First-principles data

formula & symmetry & system & theory & remark & result \\
\hline
OH-terminated amorphous Al$_{2}$O$_{3}$ (7.2 OH nm⁻²) & - & bis(cyclopentadienyl)dihydridomolybdenum adsorbed on a full inhibitor layer of (dimethylamino)trimethylsilane (bound by SiMe3(NMe2) + H* → SiC3H9* + C2H7N; 2.7 per nm²), less one molecule per cell,, 1.11 nm² cell & rev-vdW-DF2//r2SCAN+rVV10 & not checked against measurements; one patch of a glass that a learned potential made; the slab has a lower form & molecular adsorption energy (negative if bound) -0.78 eV \\
beta-Ga$_{2}$O$_{3}$ & - & niobium incorporated on the gallium sublattice (NbGa), octahedral Ga site, charge +2 & DFT-r2SCAN & - & smallest eigenvalue of the on-site force-constant matrix of Nb 24.5 eV/Å²; on-site IFC of Nb (intermediate axis) 28.6 eV/Å²; on-site spring constant k$_{max}$ of niobium in the direction of greatest stiffness 34.9 eV/Å² \\
adsorbate-free Ru(0001) & - & surface Ru atom (bonded to 9 Ru, and to 2 C of the adsorbate; 0.2 Å above the adsorbate-free surface's top heavy atom) beside reacted tricarbonyl(1,3-cyclohexadiene)ruthenium (split into C8H8O2Ru (on Ru) and CO (on Ru)), coverage 0.99 per nm² & r2SCAN ΔSCF on r2SCAN+rVV10 geometries & its lab check passed, but had no case like this; other products may be lower & ruthenium 3d5/2 electron binding energy below the Fermi level after calibration against a single experimental peak 279.75 eV; Ru 3d5/2 binding energy shift relative to the substrate peak -0.24 eV; initial-state contribution to the Ru 3d5/2 core-level shift relative to the substrate peak -0.31 eV; Ru 3d5/2 XPS shift due to final-state effects, measured from the substrate's own peak 0.07 eV \\
the gas-phase dissociation TaEtCl⁻ → TaCl⁻ + C2H5 & - & - & ωB97M-V//ωB97X-D3(BJ) & not checked against measurements; a ground state's spin is unsure & fragmentation energy at 0 K 2.81 eV \\
gas-phase dissociation Htriaz → (CH3)2CHNHNNC(CH3)2 + H & - & parent molecule: 1,3-diisopropyltriazene & B2GP-PLYP-D3(BJ)//ωB97X-D3(BJ) & not checked against measurements & ΔE$_{diss}$(0 K) 3.28 eV \\
diamond (C) & - & aluminum–boron defect pair (AlC–BC), in its lowest form at each charge & DFT-HSE06 & a charge isn't stable at this strain & strain-induced change in formation energy of the defect in charge state +1 with the Fermi level at the valence band maximum, most favourable orientation, (001) biaxial strain of +2% -947 meV; E$_{form}$(ε = -1%) − E$_{form}$(ε = 0), uniaxial σ ∥ [110], q = +1, E$_{F}$ = E$_{V}$, lowest-energy orientation 257 meV; E$_{form}$(ε = +1%) − E$_{form}$(ε = 0), uniaxial σ ∥ [110], q = +1, E$_{F}$ = E$_{V}$, lowest-energy orientation -293 meV \\
amorphous In-Ga-Zn-O (In:Ga:Zn = 2:1:1) & - & O atom (bonded to 1 In, 1 Ga and 1 Zn; 3.31 Å from the defect) at an O vacancy (charge 0; the missing O was bonded to 3 In and 1 Zn; nearest metals Zn at 1.8 Å, In at 1.9 Å, In at 2.1 Å, In at 2.2 Å and In at 3.6 Å) & LAK on r2SCAN geometries & such values missed their lab check; a learned potential made the glass; includes a lasting rearrangement of the glass & C_Q(¹⁷O) 4.08 MHz \\
Si$_{3}$N$_{4}$(0001) (β phase, NH$_{2}$: 6.0 nm⁻², NH: 6.0 nm⁻²) & - & C atom (bonded to 2 H, O and C; one of 4 alike) of intact adsorbed Hf(OEt)4, coverage 0.67 per nm² & PBEsol ΔSCF on r2SCAN+rVV10 geometries & its lab check passed, but had no case like this & C 1s XPS binding energy referred to the vacuum level of the surface before adsorption and calibrated to a single measured peak 290.37 eV \\
gas-phase dissociative electron attachment e⁻ + Ta(SiMe3)F4 → TaF4 + SiMe3⁻ & - & - & PBE0-D3(BJ)//ωB97X-D3(BJ) & not checked against measurements & minimum energy thermochemically required for the reaction at 0 K 1.75 eV \\
the Si adatom on Si-terminated fluorite CoSi2(111) & - & ideal cut, lowest-energy termination & RPBE + transition-state theory with r2SCAN vibrations & the same calculation in r2SCAN missed its lab check on pure metals' adatoms; its lowest form is Si on Co's site plus Co adatom; the vibrations may not be converged with the k-points; this ideal face wouldn't be stable in equilibrium & log10 of the single-defect diffusivity in cm² s⁻¹ at 300 °C -8.1 \\
amorphous In-Ga-Zn-O (In:Ga:Zn = 3:1:2) & - & In atom (bonded to 6 O; 3.31 Å from the defect) at interstitial H (charge -1; as H on metal; nearest metals Zn at 1.6 Å, In at 2.1 Å, Zn at 2.6 Å, Zn at 2.7 Å and Zn at 3.1 Å) & DFT-r2SCAN & such values missed their lab check, which had only other elements; a learned potential made the glass; usually not the lowest form at this charge & ¹¹⁵In NMR quadrupolar coupling parameter C_Q -223 MHz; η (EFG) 0.69 \\
AlN & - & beryllium–vacancy defect pair (BeAl–VAl), net spin 0 μB at charge -2 and 1 μB at charge -3 & HISS & the spin is unsure; may be a broken-symmetry spin state; the pair isn't bound at some charges; such barriers missed their lab check, and real ones can be far lower & activation barrier for capture of a hole at charge -3, Marcus model 1.63 eV \\
pair of neutral H and Pd atoms in vacuum & - & lowest electronic state found & scalar-relativistic r2SCAN & - & HOMO energy at 1.2 Å -5.21 eV; HOMO energy at 1.3 Å -5.27 eV \\
AlH$_{3}$Cl(a) → AlH$_{2}$Cl(a) + H(a) on RhAl(110)-Al/Rh & - & - & rev-vdW-DF2 & - & Al-H separation at the saddle point for the dissociating bond 2.58 Å; imaginary frequency of the transition state (magnitude, rigid slab) 328 cm⁻¹; net Bader charge of the adsorbate at the transition state -0.02 e; ZPE difference between transition state and initial state -0.05 eV \\
low-density amorphous InGaZnO$_{4}$ (4.75 g/cm³) & - & In atom (with a share of the trapped electrons; neighbours O at 2.15, 2.22 and 2.36 Å; nearest metal Zn at 2.72 Å; 3.9 Å from the defect) at interstitial H (charge -1; as a hydroxyl; nearest metals Zn at 2.5 Å, Zn at 2.5 Å, Zn at 3.2 Å, Ga at 3.6 Å and In at 3.6 Å) & LAK ΔSCF on r2SCAN geometries & not checked against measurements; a learned potential made the glass; metals trap two of the electrons, and in HSE06 such forms are almost never as stable as charge +1; without the cell's charged background, about 0.2 eV higher per unit of positive charge & E$_{B}$(In 3d) − ⟨E$_{B}$(In 3d, defect-free film)⟩ -0.55 eV \\
the gas-phase dissociative electron attachment e⁻ + GeFCl2 → GeFCl + Cl⁻ & - & - & CCSD(T)//ωB97X-D3(BJ) & not checked against measurements & minimum energy thermochemically required for the reaction at 0 K -1.78 eV \\
OH-terminated amorphous SiO$_{2}$ (4.1 OH nm⁻²) & - & reaction O-H* + Ru(tmm)(CO)3 → O-Ru(CO)3(tmm·H)* (Ru(tmm)(CO)3 = tricarbonyl(trimethylenemethane)ruthenium) at a full inhibitor layer of benzotriazole (bound by benzotriazole + OH* → C6H4N3* + H2O; 2.1 per nm²), less one molecule per cell,, 1.45 nm² cell, gas at 10 Pa & transition-state theory on HSE06-D3(BJ)//r2SCAN+rVV10 & not checked against measurements; a lower path may exist; one patch of a glass that a learned potential made; the reference layer relaxed to a lower form; the slab has a lower form; with estimated vibrations & Arrhenius activation energy at 250 °C, relative to the adsorbed state 1.63 eV; log k (base 10, k in s⁻¹) for the surface reaction from the adsorbed state at 250 °C -2.7; log10 of the reverse rate constant in s⁻¹ at 250 °C -1.1; log10 of the forward rate per site in s⁻¹ at 250 °C, ignoring the reverse reaction -9.6 \\
CTi & #225 & interstitial manganese ($\mathrm{Mn_{i}}$) & PBEsol on r2SCAN geometries & - & atomic magnetic moment of manganese 0.75 μ_B \\
HfO$_{2}$:Y,F (P21/c monoclinic) with 12.5% cation-site Y and 6.25% anion-site F & - & stress-free, one quasi-random Hf28Y4O60F4 cell & DFT-r2SCAN & not checked against measurements & smallest pseudocubic lattice constant 5.176 Å; middle pseudocubic lattice parameter 5.204 Å; longest pseudocubic axis 5.339 Å \\
reaction IrCp(CO)2(g) + 5/12 O2(g) → Ir(s) + 5/6 CpH(g) + 17/6 CO(g) & - & - & RPBE//rev-vdW-DF2 & this method missed its lab check, putting depositions too far uphill & electronic energy of reaction 0.45 eV; reaction Gibbs energy at 200 °C with all gaseous species at partial pressures of 1 bar -1.31 eV; reaction Gibbs energy at 300 °C with all gaseous species at partial pressures of 1 bar -1.64 eV; reaction Gibbs energy at 400 °C with all gaseous species at partial pressures of 1 bar -1.97 eV \\
cyclo[CH$_{2}$CH$_{2}$CH$_{2}$CHCH]* on Mo(111) & - & - & r2SCAN+rVV10//rev-vdW-DF2 & the same calculation in rev-vdW-DF2 missed its lab check & adsorbate binding energy (negative = attractive) -1.97 eV; E$_{form}$ using CH$_{4}$ gas and H$_{2}$ gas as references 3.46 eV \\
amorphous ternary oxide containing gallium and zinc in a mole ratio of 5 to 1 & - & O atom (bonded to 3 Ga; 3.98 Å from the defect) at interstitial H (charge +1; as a hydroxyl; nearest metals Ga at 2.3 Å, Ga at 2.4 Å, Zn at 2.4 Å, Ga at 2.7 Å and Ga at 2.8 Å) & HSE06 on r2SCAN geometries & such values missed their lab check; a learned potential made the glass & C_Q(¹⁷O) 5.84 MHz \\
the reaction SiHOC(CH3)(CHC(CH3)(O))* → SiOC(CH3)(CHC(CH3)(O))* + H* on Si-terminated NiSi2(111) & - & - & harmonic transition-state theory on optB88-vdW//rev-vdW-DF2 & the same calculation in rev-vdW-DF2 missed its lab check on barriers & lg(k$_{fwd}$/s⁻¹) at 200 °C 7.0; lg(k$_{fwd}$/s⁻¹) at 300 °C 8.1; lg(k$_{fwd}$/s⁻¹) at 400 °C 8.9; lg(k$_{rev}$/s⁻¹) at 300 °C, site-normalised, unit coverages 9.0 \\
O vacancy in the vicinity of the a-InGaZnO$_{4}$/a-SiO$_{2}$ interface & - & 6.4 Å into the amorphous InGaZnO4 from interface 1, total charge 0, reaction: the O vacancy + H2 → 2 H on its cations & DFT-HSE06 & one path at one site in one model; the reactants have a lower arrangement; not checked against measurements & E$_{a}$,fwd 0.21 eV; energy of reaction (final minus initial state) -1.12 eV \\